Computed values

At the DFT (PBEsol) level, the (001) surface of Mg4YAg (space group Pmma) (22.9 Å film) shows a D(E) averaged from about 0.2 eV below to about 0.2 eV above E_F of 0.598 states/eV per atom.